1. fluorite-type GeO₂: rSCAN density of states within about 0.2 eV of the Fermi level 0.017 states/eV per atom
2. CS₂ (No. 136): rev-vdW-DF2 volume 26.2 Å³ per atom
3. La₆As₂P₃Te (No. 12): MACE-MPA-0 (machine-learned potential) (remark: without LO-TO splitting) top optical phonon 236 cm⁻¹
4. WSe₂ (No. 187), -3% biaxial strain in the (0001) plane: HSE06+D3 lattice constant a 3.168 Å, lattice constant c 20.50 Å, density 9.554 g/cm³, mean distance to the nearest neighbour 2.497 Å, shortest distance from W to its first shell of neighbours 2.497 Å, longest distance from W to its first shell of neighbours 2.497 Å [experiment: unstrained WSe2 (2H, P63/mmc): density 9.35 g/cm³]